Q: What does HSE06 give for orthorhombic bixbyite Mn<sub>2</sub>O<sub>3</sub>?
A: The ΔH<sub>f</sub> is -1.90 eV per atom.
In experiments on it, the formation enthalpy is -958 kJ/mol (orthorhombic).

Task: estimate the HSEsol result for Ir<sub>2</sub>S<sub>3</sub> (Pbcn, orthorhombic).
Answer: ΔH<sub>f</sub> -0.65 eV per atom
When it is measured, the formation enthalpy is -234 kJ/mol.

Q: What does r²SCAN+rVV10 give for orthorhombic V<sub>2</sub>O<sub>5</sub> (Pmmn, orthorhombic)?
A: The ΔH<sub>f</sub> is -2.49 eV per atom.
Experiment gives V2O5 (Pmmn) a formation enthalpy of -370.6 kcal/mol (298.15 K).

Task: estimate the r2SCAN result for Ni<sub>3</sub>P (I-4, tetragonal).
Answer: ΔH<sub>f</sub> -0.44 eV per atom
Experiment gives it a formation enthalpy of -50.2 kcal/mol, or -0.544 eV/atom (298 K).

Task: estimate the LAK result for n = 2 Ruddlesden–Popper Sr<sub>3</sub>Ti<sub>2</sub>O<sub>7</sub>.
Answer: ΔH<sub>f</sub> -3.39 eV per atom

Q: What does r²SCAN0 give for BaTm2ZnO5 (Pnma)?
A: The ΔH<sub>f</sub> is -3.27 eV per atom.

Q: What does optB88-vdW give for blue bronze K<sub>3</sub>Mo<sub>10</sub>O<sub>30</sub>?
A: The ΔH<sub>f</sub> is -2.24 eV per atom.

Task: estimate the revPBE result for BaEu<sub>2</sub>ZnO<sub>5</sub> (Pnma, orthorhombic).
Answer: ΔH<sub>f</sub> -2.30 eV per atom